At the optB88-vdW//rev-vdW-DF2 level, the surface step Ru(CH3)* + H* → Ru* + CH4* on the Ru(0001) surface (remark: this method puts whole depositions too far uphill) shows a reaction energy relative to isolated adsorbed species, without coadsorbate interactions of 0.33 eV.